Simulation summary

[r2SCAN+rVV10] K2ZnAc2S5 (P3m1): formation energy = -1.86 eV/atom
[r2SCAN+rVV10] RbAuBr2 (I4/mcm): formation energy = -1.05 eV/atom
[HSE06] Na2TiN2 (I-42d): formation energy = -0.78 eV/atom
[PBE] Cs4FeO4 (I-4): formation energy = -1.32 eV/atom
[r2SCAN] CeNiC2 (Cc): formation energy = -0.32 eV/atom
[r2SCAN] CsScHfO4 (P21/m): formation energy = -3.35 eV/atom
[r2SCAN+U] Rb3CoO3Br (P63/m): formation energy = -1.51 eV/atom
[r2SCAN] K2Nb2MoO9 (Pm): formation energy = -2.55 eV/atom
[HSE06] CaMg2Cu3As3 (R3m): formation energy = -0.56 eV/atom
[r2SCAN] K2AgCd3As3 (P4/nmm): formation energy = -0.38 eV/atom
[PBEsol] Mg9Ni4Al2O16 (P4/mmm): formation energy = -2.28 eV/atom
[r2SCAN] Ba3Fe(CN)3 (P63/m): formation energy = -0.65 eV/atom
[r2SCAN+rVV10] BaTeO3 (R3c): formation energy = -2.12 eV/atom
[r2SCAN+U] Cs2MgMnF6 (Fm-3m): formation energy = -3.25 eV/atom
[r2SCAN+rVV10] Ba2PbSn2S5 (P-1): formation energy = -1.33 eV/atom
[PBE] TaIr (P4/mmm): formation energy = -0.60 eV/atom